When Au1 Bi1 Pb1 (No. 216) is calculated with RPA@r²SCAN, the E_f is 0.00 eV atom⁻¹.
When Ge5 N8 Si1 (No. 6) (under +3.6% shear between [001] and [010]) is calculated with DFT (PBEsol) (remark: doubtful: two programs disagree under PBEsol), the harmonic mean of the directional hole effective masses is 7.693 m_e.
We ran DFT (PBEsol) on Mn1 Pd1 Y1 (No. 51) (remark: not the ground state; doubtful: a missing or small moment may come from starting with too little spin, or none) and found that its E_f is -0.21 eV atom⁻¹.
When 21H-SiC (P3m1) is calculated with DFT (PBEsol), the total (electronic + ionic) dielectric constant is 10.6. Experimentally, SiC (α, P63mc) has a static permittivity of 9.7 (static (0 Hz)).
We ran rVV10 on Al2 C6 Cl10 N2 S4 (No. 2) and found that its harmonic mean of the directional hole effective masses is 2.651 m_e.
We ran HSE06 hybrid DFT on chalcopyrite copper gallium diselenide (No. 122) (under biaxial strain of +0.8% in the (110) plane) and found that its calculated bandgap is 1.38 eV. In the lab, unstrained CuGaSe2 (I-42d) shows a band gap of 1.68 eV (bulk).
When Cd3 Hg1 Se4 (No. 6) (under biaxial strain of -1.2% in the (100) plane) is calculated with r2SCAN meta-GGA, the E_strained − E_unstrained is 2.421 meV atom⁻¹ and the average in-plane stress (σ_xx + σ_yy)/2 (tensile > 0) is -1.008 GPa.
When Al5 Nb1 Rh4 (No. 123) is calculated with DFT (PBEsol), the E_f is -0.93 eV atom⁻¹.